r²SCAN+U run on NaMgFe(SO4)3 in R3c, #161 finished: average volume per atom = 12.8 Å3/atom
HSE06 run on AgCdGaTe3 in Cm finished: heat of formation = -0.44 eV/atom
r²SCAN+rVV10 run on verneite (Na2Ca3Al2F14) finished: density ρ = 3.09 g cm⁻³, energy relative to the most stable decomposition products = 1 meV per atom, crystal binding energy relative to isolated atoms = 5.29 eV/atom; vs expt.: density 2.974 g/cm³ (verneite, from unit cell and empirical formula of natural sample, X-ray density)
r²SCAN+U ΔSCF, scaled to measurement run on Y4Zr3O12 in P-1, #2 finished: estimated lowest 4f→5d absorption energy of Ce³⁺ = 2.86 eV
r²SCAN run on Mn2FeGe(100) in F-43m, #216 finished: specific surface energy = 1.61 J/m2
HSE06 run on SrLaO2(O2) in Cm finished: computed bandgap energy = 1.63 eV
r²SCAN run on HoSbO4(001) in P-1, #2 finished: specific surface energy = 1.24 J/m2
r²SCAN run on ZrFe4Al(111) in F-43m, #216 finished: oxygen adsorption energy calculated with the r²SCAN functional = -1.745 eV
revTPSS run on Ca2Pd9As3 in C2/c finished: net magnetic moment μ = 0.00 μB/atom
r²SCAN run on MnZr24W7N48 in Cm (remark: the magnetic order is undecided) finished: maximum on-site magnetic moment = 0.84 Bohr magnetons, J_s = 0.01 T, E(lowest non-FM order) − E(FM) = 0.0 meV per magnetic atom
HSE06+D3 run on CdBr2 in P63mc, #186 finished: average volume per atom = 28.0 Å3/atom
HSE06 run on Mg8PdAl15O32 in R-3m finished: computed bandgap energy = 2.17 eV
r²SCAN (on a learned potential's structures, which DFT didn't relax again where its forces were small, with any size correction from that potential's own relaxations) run on AgIr2O6 in P-31m, ion: Ag, by: vacancy, directions: 1 finished: activation energy for silver migration by the vacancy mechanism along the most favourable path = 2.18 eV
r²SCAN run on Na2BeB2O5 in C2/c, #15 finished: electronic dielectric permittivity ε_el (r2SCAN meta-GGA) = 2.43
r²SCAN run on Fe2Co5Ge(201) in Pbam, #55 finished: workfunction = 4.75 eV
r²SCAN run on BiGa2Se4(101) in P4/nnc, #126 finished: specific surface energy = 0.36 J/m2
HSE06 run on hexagonal Y2O2S in P-3m1, #164 finished: net magnetic moment μ = 0.00 μB/atom
r²SCAN run on NiZnAl4(213) in I41/amd, #141, no spin finished: specific surface energy = 1.41 J/m2
r²SCAN run on Hf3TiSn4O12 in Pm, #6 finished: net magnetic moment μ = 0.00 μB/atom
r²SCAN+rVV10 run on Ag2GeTe2Se(110) in Cmc21, #36 finished: specific surface energy = 0.32 J/m2
HSE06 run on orthorhombic Y2TiO5 finished: computed bandgap energy = 5.19 eV
r²SCAN+rVV10 run on Ca6Pb5 in Immm, #71 finished: net magnetic moment μ = 0.00 μB/atom
r²SCAN run on Cd8Zn3RuTe12 in P1, #1 finished: maximum on-site magnetic moment = 1.30 Bohr magnetons, J_s = 0.00 T, E(lowest non-FM order) − E(FM) = -1 meV per magnetic atom
r²SCAN run on Pr6SiN4 in Cmcm finished: degree of elongation of the equilibrium particle shape = 1.14, equilibrium morphology flatness = 1.06, proportion of the equilibrium particle surface occupied by the dominant facet type = 45 %, area-weighted mean surface energy from the Wulff construction = 0.94 J/m2, E_f of a 5 nm nanoparticle = -1.084 eV/atom, equilibrium morphology sphericity = 0.90